formula  space group  theory  bare conduction-electron plasma energy E<sub>p</sub> [eV]  smallest principal Drude plasma energy ħω_p [eV]  lowest plasmon energy [eV]  solar-weighted absorptance of an optically thick sample [%]  visible light transmittance of a 10 nm film [%]  hyperbolic window width [eV]
La2Cu6P3  P-62m  r2SCAN  3.27  3.12  14.97  52  31  0.00